With DFT-r2SCAN, we obtain for YRu2SiC (Cmcm) a width of the hyperbolic range of photon energy of 0.00 eV, a chroma C* of 4, a lightness L* of 75, a redness a* of -2, a yellowness b* of 3 and a least plasma energy over polarisations of 2.91 eV. Calculations on BaPd2P4 (I4/mmm) with DFT-r2SCAN yield a width of the hyperbolic range of photon energy of 0.00 eV, a chroma C* of 11, a lightness L* of 67, a redness a* of -2, a yellowness b* of 11 and a least plasma energy over polarisations of 2.54 eV. Calculations on ThAu2Al2 (I4/mmm) with DFT-r2SCAN yield a width of the hyperbolic range of photon energy of 0.00 eV, a chroma C* of 6, a lightness L* of 78, a redness a* of 0.00, a yellowness b* of 6 and a least plasma energy over polarisations of 4.36 eV. With DFT-r2SCAN, we obtain for Sc2Ni12P7 (P-6) a width of the hyperbolic range of photon energy of 0.00 eV, a chroma C* of 6, a lightness L* of 74, a redness a* of -1, a yellowness b* of 6 and a least plasma energy over polarisations of 1.19 eV. Calculations on LuNiSi (Pnma) with DFT-r2SCAN yield a width of the hyperbolic range of photon energy of 0.00 eV, a chroma C* of 7, a lightness L* of 75, a redness a* of 0.00, a yellowness b* of 7 and a least plasma energy over polarisations of 3.06 eV. With DFT-r2SCAN, we obtain for CaCo2Si2 (I4/mmm) a width of the hyperbolic range of photon energy of 0.00 eV, a chroma C* of 13, a lightness L* of 69, a redness a* of 12, a yellowness b* of -4 and a least plasma energy over polarisations of 3.70 eV. With r2SCAN+rVV10, we obtain for Ba3GeBr2 (Immm) a width of the hyperbolic range of photon energy of 0.00 eV, a chroma C* of 4, a lightness L* of 57, a redness a* of -4, a yellowness b* of 1 and a share of sunlight that a flat surface absorbs of 73 %. With DFT-r2SCAN, we obtain for BaIn3Ge (I4mm) a width of the hyperbolic range of photon energy of 0.00 eV, a chroma C* of 2, a lightness L* of 83, a redness a* of -1, a yellowness b* of -1 and a least plasma energy over polarisations of 1.85 eV. With r2SCAN+rVV10, we obtain for Na5BaHg2 (P4/mmm) a width of the hyperbolic range of photon energy of 0.00 eV, a chroma C* of 5, a lightness L* of 92, a redness a* of 0.00, a yellowness b* of 5 and a least plasma energy over polarisations of 3.82 eV. Calculations on Ca2InN (Cmcm) with r2SCAN+rVV10 yield a width of the hyperbolic range of photon energy of 1.19 eV, a chroma C* of 4, a lightness L* of 72, a redness a* of 3, a yellowness b* of 3 and a least plasma energy over polarisations of 0.55 eV. Calculations on Lu4Ni2C4N (Pmm2) with r2SCAN+rVV10 yield a width of the hyperbolic range of photon energy of 0.00 eV, a chroma C* of 9, a lightness L* of 72, a redness a* of 1, a yellowness b* of 9 and a least plasma energy over polarisations of 2.01 eV. With DFT-r2SCAN, we obtain for SrCu2Sb2 (P4/nmm) a width of the hyperbolic range of photon energy of 0.53 eV, a chroma C* of 11, a lightness L* of 69, a redness a* of -3, a yellowness b* of -10 and a least plasma energy over polarisations of 2.50 eV.